Computed values

At the r2SCAN level, the O vacancy in TiN(111)/m-HfO2(001)/TiN(111) (4.5 Å from the electrode's outer plane at interface 1, in the monoclinic HfO2, at a site bonded to 3 Hf, 6.3×10¹³ per cm²) (remark: one site in one model) shows a number of electrons donated to the metal gate by the defect, Bader partitioning of 0.03 and a closest Hf-Hf approach across the vacancy of 3.35 Å.